Within ωB97X-D3(BJ), gaseous WO(N(CH3)2)F3 is found to have a molecular dipole moment of 5.59 D.